Computed values

According to r2SCAN + spin-orbit coupling, electrons in CdZn3Se4 [Amm2] has a highest power factor over relaxation time (300 K) of 1.4 ×10¹⁰ W/(m K² s), a highest power factor over relaxation time (600 K) of 3.8 ×10¹⁰ W/(m K² s) and a highest power factor over relaxation time (900 K) of 6.8 ×10¹⁰ W/(m K² s).
At the r2SCAN + spin-orbit coupling level, electrons in La3SnO6 [R-3] shows a highest power factor over relaxation time (300 K) of 7.7 ×10¹⁰ W/(m K² s), a highest power factor over relaxation time (600 K) of 5.5 ×10¹⁰ W/(m K² s) and a highest power factor over relaxation time (900 K) of 4.1 ×10¹⁰ W/(m K² s).
At the r2SCAN + spin-orbit coupling level, electron carriers in cubic TbP [Fm-3m, #225] (remark: The undoped crystal's own electrons and holes change the coefficient by 10 μV/K or more up to 10²⁰ per cm³ at 300 K, up to 10²⁰ at 600 K and up to 10²¹ at 900 K, and the second set's often at heavier doping and lower temperature too. Those values hang on the overlap, and on giving electrons and holes the same relaxation time. r2SCAN can close a real gap. In the DFT code and without spin-orbit coupling, HSE06 gives these bands no gap) shows a highest power factor over relaxation time (300 K) of 2.2 ×10¹⁰ W/(m K² s), a highest power factor over relaxation time (600 K) of 8.4 ×10¹⁰ W/(m K² s) and a highest power factor over relaxation time (900 K) of 17 ×10¹⁰ W/(m K² s).
At the r2SCAN + spin-orbit coupling level, hole carriers in orthorhombic La2Si4CN6 [Pnma, #62] shows a highest power factor over relaxation time (300 K) of 4.5 ×10¹⁰ W/(m K² s), a highest power factor over relaxation time (600 K) of 7.8 ×10¹⁰ W/(m K² s) and a highest power factor over relaxation time (900 K) of 10 ×10¹⁰ W/(m K² s).